Q: What does vdW-DF-cx give for FeMnSSe (Pmm2)?
A: The net magnetization is 0.38 μB per atom.

Task: estimate the RPBE result for B substituting for Ge in Sn3SiGe2C6 (Cm) (1 in 6) (remark: doubtful: it includes the strain energy of another functional's geometry).
Answer: substitutional energy 1.81 eV

Task: estimate the PET-OMat-S (machine-learned potential) result for CoPd (P-3m1).
Answer: cell volume per atom 13.3 Å³ per atom

Task: estimate the PBE result for CuGaInLiO<sub>4</sub> (P3m1).
Answer: crystallographic density D<sub>x</sub> 5.228 g/cm^3, mean distance to the closest neighbouring atom 1.890 Å, a 3.183 Å, c 11.55 Å, mean nearest-neighbour (NN) distance of copper for a coordination number of 2 1.857 Å and mean nearest-neighbour (NN) distance of lithium for a coordination number of 2 1.773 Å

Q: What does PBEsol give for the (11-20) surface of Cu2GaAl2 (P3m1) (4.1 Å film)?
A: The vacuum work function is 4.52 eV.

Task: estimate the r2SCAN result for a (110)-oriented surface of aluminum antimonide (6.6 Å film).
Answer: electron affinity (EA) 4.91 eV
Experiment gives it an electron affinity of 3.65 eV (single crystal, (110) face, photoelectric threshold minus gap).

Task: estimate the PBEsol result for Zr substituting for Ta in Li2TaNbO6 (R3) (1 in 4).
Answer: a 5.153 Å, c 13.88 Å, doped-site bond distance d<sub>avg</sub>, averaged over the 6 nearest neighbours 2.081 Å and relative variation of the volume per atom 1.205 %

Q: What does AM05 give for C substituting for N in wurtzite InN (P63mc) (25% C) (remark: doubtful)?
A: The total magnetization of the cell is 0.091 μ_B and the highest spin magnetic moment among all atomic sites is 0.042 μ_B.

Task: estimate the PBEsol result for a (111)-oriented surface of AlZr<sub>3</sub> (Pm-3m) (7.6 Å film).
Answer: average DOS within approximately ±0.2 eV of the Fermi level 1.796 states/eV per atom

Task: estimate the r2SCAN result for Al<sub>12</sub>Mo (Im-3).
Answer: average DOS within approximately ±0.4 eV of the Fermi level 0.306 states/eV per atom

Q: What does HSE06@PBE give for a (110)-oriented surface of HgNa<sub>2</sub>O<sub>2</sub> (I4/mmm) (4.9 Å film)?
A: The calculated smallest valence-to-conduction band gap at the same k-point is 3.550 eV.

Task: estimate the PBEsol result for a neutral sulfur vacancy defect (site 2 of 3) in S<sub>3</sub>SeZn<sub>4</sub> (P3m1) (32-atom cell).
Answer: average outward movement of the atoms coordinating the defect site -0.190 Å and maximum host-atom displacement Δr<sub>max</sub> 0.654 Å

Task: estimate the PET-OMat-S+D3(BJ) (machine-learned potential) result for a neutral Ga-on-B antisite (site 1 of 2) in GaAl3B2N6 (Cm) (36-atom cell, from the pure elements).
Answer: formation enthalpy 0.80 eV

Q: What does r2SCAN give for a (10-11)-oriented surface of ilmenite nickel titanate (8.4 Å film)?
A: The net magnetization is 0.40 μB per atom.

Q: What does PET-OMAD-S (machine-learned potential) give for a 2D form of Bi<sub>4</sub>S<sub>5</sub>Sb<sub>2</sub>Te<sub>4</sub>?
A: The ΔH<sub>f</sub> is -0.22 eV atom⁻¹.

Task: estimate the PBE result for a (100)-oriented surface of MgO<sub>2</sub>Zn (Cmmm) (3.9 Å film).
Answer: vacuum work function 4.81 eV

Q: What does r2SCAN give for a bismuth atom occupying a germanium lattice site (next to 2 S and 1 Se) in a sheet of Ge<sub>2</sub>SSe (1 in 16) (remark: doubtful)?
A: The vacuum work function is 3.44 eV.

Q: What does PBE give for Al<sub>2</sub>CoMn<sub>2</sub>NiSi<sub>2</sub> (P-4m2)?
A: The cell volume per atom is 11.3 Å³ per atom.

Q: What does r²SCAN+rVV10 give for Ge<sub>2</sub>NbSi<sub>2</sub>W (C2/m) (remark: doubtful: it includes the strain energy of another functional's geometry)?
A: The ΔH<sub>f</sub> is -0.23 eV atom⁻¹.

Task: estimate the r2SCAN result for Al<sub>2</sub>In<sub>3</sub>N<sub>8</sub>ScY<sub>2</sub> (Cmm2).
Answer: cell volume per atom 12.1 Å³ per atom

Task: estimate the PBE result for O<sub>8</sub>ScTa<sub>2</sub>Y (P2) (remark: doubtful).
Answer: CBM effective mass 1.82 m_e

Task: estimate the PBE result for a slab model of the (11-20) surface of AuPd (about 8 Å thick, with Zn for the outermost Au).
Answer: vacuum work function 4.24 eV

Q: What does PBE give for a (010)-oriented surface of O<sub>2</sub>RhS<sub>2</sub>W (Cmmm) (4.0 Å film) (remark: doubtful: it includes the strain energy of another functional's geometry)?
A: The E<sub>surf</sub> is 1.24 J/m^2.

Task: estimate the MS2 result for α-tin monoxide.
Answer: average DOS within approximately ±0.2 eV of the Fermi level 0.056 states/eV per atom